Simulation summary

CaPdAg (Imma, orthorhombic) / r2SCAN / absorption of a small sphere in water (400 to 700 nm): 25 μm²/μm³ / absorption of a small sphere in water (700 to 1350 nm): 5.4 μm²/μm³
Sc5CuAl4 (P4/mmm) / r2SCAN / absorption of a small sphere in water (400 to 700 nm): 17 μm²/μm³ / absorption of a small sphere in water (700 to 1350 nm): 5.2 μm²/μm³
Au6In5 (Cmmm, orthorhombic) / r2SCAN / absorption of a small sphere in water (400 to 700 nm): 11 μm²/μm³ / absorption of a small sphere in water (700 to 1350 nm): 1.8 μm²/μm³
BaPd2GaSn (P4/nmm, tetragonal) / r2SCAN / absorption of a small sphere in water (400 to 700 nm): 34 μm²/μm³ / absorption of a small sphere in water (700 to 1350 nm): 4.3 μm²/μm³
L21 Ru2NbAl / r2SCAN / absorption of a small sphere in water (400 to 700 nm): 4.5 μm²/μm³ / absorption of a small sphere in water (700 to 1350 nm): 1.4 μm²/μm³
Mn2Sn (P63/mmc, hexagonal) / r2SCAN / absorption of a small sphere in water (400 to 700 nm): 16 μm²/μm³ / absorption of a small sphere in water (700 to 1350 nm): 4.5 μm²/μm³
Hf3TiIn (Cmcm, orthorhombic) / r2SCAN / absorption of a small sphere in water (400 to 700 nm): 16 μm²/μm³ / absorption of a small sphere in water (700 to 1350 nm): 4.3 μm²/μm³
Hf2Zr2C3 (C2/m, monoclinic) / r2SCAN / absorption of a small sphere in water (400 to 700 nm): 15 μm²/μm³ / absorption of a small sphere in water (700 to 1350 nm): 6.9 μm²/μm³
LaMgPdZn2 (Imm2, orthorhombic) / r2SCAN / absorption of a small sphere in water (400 to 700 nm): 23 μm²/μm³ / absorption of a small sphere in water (700 to 1350 nm): 4.3 μm²/μm³
Mg3Cu2Zn7 (R-3m, rhombohedral) / r2SCAN / absorption of a small sphere in water (400 to 700 nm): 9.6 μm²/μm³ / absorption of a small sphere in water (700 to 1350 nm): 2.2 μm²/μm³
RaInSb (Pnma, orthorhombic) / r²SCAN+rVV10 / absorption of a small sphere in water (400 to 700 nm): 12 μm²/μm³ / absorption of a small sphere in water (700 to 1350 nm): 4.2 μm²/μm³
Fe4Rh (C2/m, monoclinic) / r2SCAN / absorption of a small sphere in water (400 to 700 nm): 14 μm²/μm³ / absorption of a small sphere in water (700 to 1350 nm): 4.7 μm²/μm³
Mg4Rh2GaAl (P-6m2, hexagonal) / r2SCAN / absorption of a small sphere in water (400 to 700 nm): 22 μm²/μm³ / absorption of a small sphere in water (700 to 1350 nm): 7.4 μm²/μm³
CaPd4Zn2Al (R-3m) / r2SCAN / absorption of a small sphere in water (400 to 700 nm): 31 μm²/μm³ / absorption of a small sphere in water (700 to 1350 nm): 4.7 μm²/μm³
TiNbVW (F-43m, cubic) / r2SCAN / absorption of a small sphere in water (400 to 700 nm): 12 μm²/μm³ / absorption of a small sphere in water (700 to 1350 nm): 4.7 μm²/μm³
Ca4In2Al (R-3m, rhombohedral) / r2SCAN / absorption of a small sphere in water (400 to 700 nm): 26 μm²/μm³ / absorption of a small sphere in water (700 to 1350 nm): 5.6 μm²/μm³